lithium strontium tantalum oxide (Li6Sr3Ta2O11) in Pmma was studied in r2SCAN shifted to the HSE06 gap, where its refractive index at long wavelengths equals 1.85, its electronic permittivity equals 3.43, its refractive index at 589 nm equals 1.88, its birefringence at long wavelengths equals 0.025, its birefringence at 589 nm equals 0.027 and its Abbe number equals 44.

thallium strontium bromide (TlSrBr3) in P21/m was studied in r2SCAN+rVV10 shifted to the HSE06 gap, where its refractive index at long wavelengths equals 1.89, its electronic permittivity equals 3.59, its refractive index at 589 nm equals 1.95, its birefringence at long wavelengths equals 0.034, its birefringence at 589 nm equals 0.039 and its Abbe number equals 23.